Computed values

CrMn2Rh in P4/mmm by r2SCAN meta-GGA => reflectance (450 nm) 48 %, reflectance (550 nm) 48 %, reflectance (633 nm) 48 %, reflectance (650 nm) 49 %
Sr2Eu(PO4)2 in R-3m by r2SCAN + SOC => spin magnetisation 0.49 T
CuGaTeSe in Cc by r2SCAN+rVV10 => quadrupole coupling size (Ga) 1.61 MHz, highest NQR line (Ga) 0.849 MHz, field gradient Vzz (Te) -28.1 ×10²¹ V/m², field gradient's asymmetry (Te) 0.66, field gradient Vzz (Se) -16.0 ×10²¹ V/m², field gradient's asymmetry (Se) 0.88
As2Te2O9 in Cc by r2SCAN meta-GGA => distance to the next valence band 0.02 eV
Ba4NiRh2Zn in P-6m2 by r2SCAN+rVV10 => field gradient Vzz (Ni) -4.77 ×10²¹ V/m², field gradient's asymmetry (Ni) 0.00, quadrupole coupling size (Ni) 18.7 MHz, highest NQR line (Ni) 9.34 MHz, field gradient Vzz (Zn) 8.27 ×10²¹ V/m², field gradient's asymmetry (Zn) 0.00
Ba2Sb in I4/mmm by r2SCAN+rVV10 => permittivity at 633 nm (ε1) 11, permittivity at 633 nm (ε2) 6.6
Gd6PuO12 in R-3 by r2SCAN meta-GGA => nearest neighbours (Pu–O) 2.07 Å, nearest neighbours (Gd–O) 2.25 Å
Rb3As2Br6Cl3 in P-3m1 by r2SCAN+rVV10 => quadrupole coupling size (Br) 302 MHz, highest NQR line (Br) 151 MHz, field gradient Vzz (Cl) 13.9 ×10²¹ V/m², field gradient's asymmetry (Cl) 0.01, quadrupole coupling size (Cl) 27.5 MHz, highest NQR line (Cl) 13.8 MHz
Li2V3SbO8 in R-3m by r2SCAN+U => electron density of states mass 22 m_e, effective density of conduction states at 300 K 2.5e+21 per cm³, distance to the next conduction band of its spin 0.00 eV, hole mass 21 m_e, hole density of states mass 24 m_e, effective density of valence states at 300 K 2.9e+21 per cm³
BaAgBi in P6_3/mmc by r2SCAN+rVV10 => formation energy -0.8 eV per atom
MnNi6As in P4/mmm by r2SCAN meta-GGA => elastic constant (C11) 330 GPa, elastic constant (C12) 94.9 GPa, elastic constant (C13) 147 GPa, elastic constant (C33) 278 GPa, elastic constant (C44) 111 GPa, elastic constant (C66) 55.3 GPa
Cs3UNp2S6 in C2/m by HSE06 hybrid DFT => calculated least direct gap 0.63 eV